{"compound": "Si–Ge hydrolysis (cluster: SiHF2-GeH3, model for: SiGe, reagent and solvent: water)", "system": "alternative associative route rather than the lowest found, in neat water with 3 additional explicit waters", "method": "ωB97M-V/SMD//B3LYP-D4", "remark": "this method missed its lab check; ωB97M-V's barriers for Ge and SiGe are far above those from measured etch rates", "maximum Gibbs energy rise from the reactants or any minimum to a later transition state at 25 °C [kJ mol⁻¹]": 66.4}
{"compound": "silanol-terminated SiO2(101) in the α-cristobalite structure, αOH = 4.9 OH/nm² (single silanols only)", "system": "reaction O-AlMe2* + NH3 → O-AlMe(NH2)* + CH4 (co-reactant's ligand exchange; following O-H* + AlMe3 → O-AlMe2* + CH4; the grafted Al is bonded to one O and one OH of the surface), 1.63 nm² surface cell", "method": "transition-state theory on ωB97M-V//r2SCAN+rVV10 with a CCSD(T) cluster correction", "remark": "r2SCAN+rVV10 missed its lab check on barriers", "log10(rate/s⁻¹) per free site from the gas at 1 Torr, 300 °C": 1.4, "log10(rate/s⁻¹) per free site from the gas at 1 Torr, 400 °C": 1.5, "log10 of the rate coefficient in s⁻¹ for crossing the barrier out of the adsorbed state at 100 °C": -1.9, "log10 of the rate coefficient in s⁻¹ for crossing the barrier out of the adsorbed state at 200 °C": 0.9, "log10 of the rate coefficient in s⁻¹ for crossing the barrier out of the adsorbed state at 300 °C": 2.7, "log10 of the rate coefficient in s⁻¹ for crossing the barrier out of the adsorbed state at 400 °C": 4.0}
{"compound": "zinc-blende InP", "space_group": "F-43m", "system": "interstitial P, charge 0, spin 1/2, about Cs symmetry, nucleus: P with 4 In at 2.55 to 2.58 Å, 3.4 Å from the atom with the most spin, mean of 2 alike", "method": "PBEsol on HSE06 geometries", "remark": "the isotropic part lacks core polarization; in a test radical the isotropic part was over 25% off the all-electron value", "isotropic component of the phosphorus-31 hyperfine tensor [MHz]": 89.9, "dipolar ³¹P hyperfine coupling T (A∥ = A_iso + 2T) [MHz]": 6.88}
{"compound": "zinc telluride", "system": "rhenium dopant on a zinc site, growth conditions chosen to minimise the dopant's formation energy, chemical potentials of 0 eV (Re) and -0.82 eV (Zn) referenced to the elements", "method": "r2SCAN+rVV10 with HSE06 band edges", "remark": "not checked against measurements", "midgap formation energy [eV]": 3.83}
{"compound": "NaCl-type AlN with B substituting 8.33% of the cations", "system": "0 GPa, Al44B4N48 quasirandom supercell, single configuration", "method": "DFT-LDA", "remark": "the same calculation in r2SCAN+rVV10 missed its lab check", "total energy relative to the wurtzite structure [meV per formula unit]": 292.6}
{"compound": "a-HfO2 with an OH site density of 6.7 sites/nm²", "system": "reaction O-H* + Hf(MeCp)2Me(OMe) → O-Hf(MeCp)2Me* + MeOH (Hf(MeCp)2Me(OMe) = methoxo(methyl)bis(methylcyclopentadienyl)hafnium) at a full inhibitor layer of (dimethylamino)trimethylsilane (bound by SiMe3(NMe2) + H* → SiC3H9* + C2H7N; 2.5 per nm²), less one molecule per cell,, surface cell area 1.19 nm², p = 10 Pa", "method": "transition-state theory on optB88-vdW//r2SCAN+rVV10", "remark": "not checked against measurements; one patch of a glass that a learned potential made; with estimated vibrations", "log10[k(250 °C)/s⁻¹] for the adsorbed precursor state reacting": -5.9}
{"compound": "NH2/NH-terminated amorphous Si3N4 (4.3 NH2/nm², 4.3 NH/nm²)", "system": "reaction N-H* + BuCHCH2 → N-(BuCHCH2·H)* (BuCHCH2 = 1-hexene), surface cell area 1.16 nm², p = 10 Pa", "method": "transition-state theory on rev-vdW-DF2//r2SCAN+rVV10", "remark": "this method missed its lab check on sticking probabilities; its edge-sharing tetrahedra may be unusually reactive; one patch of a glass that a learned potential made; the slab has a lower form", "Arrhenius activation energy referenced to the adsorbed state at 250 °C [eV]": 1.87, "log10[k(250 °C)/s⁻¹] for the adsorbed precursor state reacting": -7.6, "log10 of the reverse rate constant in s⁻¹ at 250 °C": -8.2, "log10 of the reaction probability at 250 °C": -19.5}
{"compound": "NaCl-type Al0.83Sc0.17N with In substituting 16.7% of the cations", "system": "0 GPa, Al32Sc8In8N48 quasirandom supercell, single configuration", "method": "DFT (r2SCAN)", "remark": "not checked against measurements", "a-axis length [Å]": 4.251}
{"compound": "N on O's site in amorphous In-Ga-Zn oxide (In:Ga:Zn = 4:2:3)", "system": "at an O site originally bonded to Ga at 1.85 Å, In at 2.09 Å, In at 2.14 Å", "method": "hybrid DFT (HSE06)", "remark": "a learned potential made the glass; not checked against measurements, and a related check on crystals missed; one site in one model; includes a lasting rearrangement of the glass", "(+/−) thermodynamic transition level above the valence band edge [eV]": 1.44}
{"compound": "ScF3(100) surface at a six-coordinate site", "system": "reaction Sc* + 3 F* + 3 Hacac(g) → Sc vacancy + Sc(acac)3(g) + 3 HF(g) at a top Sc atom (originally bonded to 6 F), 1.62 nm² surface cell", "method": "rev-vdW-DF2//r2SCAN+rVV10", "remark": "r2SCAN+rVV10 missed its lab check on which materials etch; includes a rearrangement of the surface; the vacancy's form may be peculiar to r2SCAN+rVV10", "net reaction energy per atom removed [eV]": 3.37}
{"compound": "O interstitial located at the Sigma 11 (113)[1-10] symmetric tilt boundary in fluorite CoSi2", "system": "one segregated atom for every 0.94 nm² of boundary", "method": "RPBE", "remark": "not checked against measurements; the fracture surfaces are metastable", "Rice-Wang strengthening energy per solute atom (positive = strengthening, negative = embrittling), solute in its most stable site on either fracture surface [eV]": -1.77}
{"compound": "otherwise H-covered Ge(110)", "system": "band of the antisymmetric Ge-H stretch of GeH3 bonded to Ge (2 modes per cell) at the reacting site before the step GeH3* → GeH* + H2(g) (at two bonded surface atoms (Ge-GeH3 and Ge-H)), 1.4 nm² cell", "method": "rev-vdW-DF2", "intensity-weighted mean harmonic frequency [cm⁻¹]": 2072}